Simulation summary

Task: estimate the r2SCAN result for cubic Cu [Fm3̄m] (uniaxial strain ⊥ (110), zero transverse strain) (remark: past the first instability in r2SCAN).
Answer: distance between the Cu-Cu neighbours that the load stretches most (at 51% tensile strain) 3.815 Å, distance between the Cu-Cu neighbours that the load stretches most (at 54% tensile strain) 3.891 Å, distance between the Cu-Cu neighbours that the load stretches most (at 57% tensile strain) 3.967 Å, distance between the Cu-Cu neighbours that the load stretches most (at 60% tensile strain) 4.043 Å and distance between the Cu-Cu neighbours that the load stretches most (at 63% tensile strain) 4.119 Å